With LDA, we obtain for RuNiCu2 [Cm] (+2% biaxial strain in the (100) plane) a mean density of states in a window of roughly ±0.2 eV centred on EF of 1.315 states/eV per atom, a Fermi-surface average of vF of 1.937 10⁵ m/s, a degree of spin polarisation around EF of -3.60 % and a largest on-site spin moment of 0.056 μ_B. Calculations on trigonal C₄Si₃Ta [P3m1, no. 156] ([0001] axis strained by +1.6%, remaining dimensions unchanged) with GFN1-xTB (tight binding) yield a mean density of states in a window of roughly ±0.2 eV centred on EF of 0.463 states/eV per atom, a strain energy of 3.392 meV atom⁻¹ and a uniaxial normal stress (compression negative) of 5.538 GPa. Calculations on α-MnTe [P6₃/mmc, no. 194] ((0001) in-plane biaxial strain of -3%, no out-of-plane cell relaxation) with PBEsol (remark: doubtful) yield a mean density of states in a window of roughly ±0.2 eV centred on EF of 0.230 states/eV per atom. Calculations on orthorhombic GeIrPtSi [Pmn2₁, no. 31] ([010] axis strained by +2%, remaining dimensions unchanged) with PBE yield a mean density of states in a window of roughly ±0.2 eV centred on EF of 0.177 states/eV per atom, a strain energy of 6.217 meV atom⁻¹ and a uniaxial normal stress (compression negative) of 6.176 GPa. Calculations on tetragonal CHf₃N₃V [I4mm, no. 107] with PBE (remark: doubtful) yield a mean density of states in a window of roughly ±0.2 eV centred on EF of 0.450 states/eV per atom. With PBE+D3(BJ), we obtain for hexagonal ReSe₄Ti [P-6m2, no. 187] a mean density of states in a window of roughly ±0.2 eV centred on EF of 0.636 states/eV per atom, a degree of spin polarisation around EF of 30.29 % and a largest on-site spin moment of 0.395 μ_B. With LDA, we obtain for B2 GaRu (keeping the RuAl lattice) a mean density of states in a window of roughly ±0.2 eV centred on EF of 0.855 states/eV per atom and a Fermi-surface average of vF of 4.958 10⁵ m/s. Calculations on tetragonal AsSiTa [P4/nmm, no. 129] with r2SCAN yield a mean density of states in a window of roughly ±0.2 eV centred on EF of 0.235 states/eV per atom.